Computed values

Within HSEsol, the (001) surface of NbNi2 in Cmcm (11.0 Å film) is found to have a work function Φ of 4.7 eV.
The (111) face of BCo₆Ti₂ in #225 (16.7 Å thin film) was studied in r2SCAN (remark: doubtful), where its work function Φ equals 5.2 eV.
A slab model of the (100) surface of InPd₂SnSr (thickness t ≈ 9 Å (ordered-cell indices)) was studied in PBEsol, where its work function Φ equals 3.8 eV.
The (001) face of Al₂Ir in #63 (7.1 Å thin film) was studied in r2SCAN, where its work function Φ equals 4.4 eV.
The (110) surface of YScInAl in F-43m (10.0 Å film) was studied in rev-vdW-DF2, where its work function Φ equals 3.7 eV.
Within HSEsol, the (112̄0) face of ordered Ba₀.₇₅Sr₀.₂₅ in #187 (4.3 Å thin film) is found to have a work function Φ of 2.4 eV.
The (100) face of FeLaSi₃ in #107 (4.1 Å thin film) was studied in r2SCAN, where its work function Φ equals 3.7 eV.
The (112̄0) face of Ca₂Ga₂Mg₂Sr in #166 (7.3 Å thin film) was studied in BEEF-vdW, where its work function Φ equals 3.3 eV.